First-principles data

| Crystal | Symmetry | Case | Method | Result |
|---|---|---|---|---|
| Ba₄Nb₂O₉ | #176 | Ba(3d5/2) photoemission peak | HSE06 | EB referred to the valence-band maximum (VBM) 773.36 eV |
| Ba2CaSnSe4 | P2/m | - | HSE06 | high-frequency relative permittivity 6.45; optical refractive index 2.54; birefringence Δn 0.102; sub-bandgap reflectance 0.189; optical polarizability 38.4 Å³ per formula unit |
| MgZnGe₂O₆ | #15 | holes | r2SCAN + SOC | Seebeck coefficient S at T = 600 K and doping concentration 1e+18 cm⁻³ 837 uV/K; Seebeck coefficient S at T = 600 K and doping concentration 1e+19 cm⁻³ 639 uV/K; Seebeck coefficient S at T = 600 K and doping concentration 1e+20 cm⁻³ 440 uV/K; Seebeck coefficient S at T = 600 K and doping concentration 1e+21 cm⁻³ 243 uV/K |
| ScSiTe₃ | #162 | - | r2SCAN+rVV10 | cell volume per atom 30.6 Å³ per atom |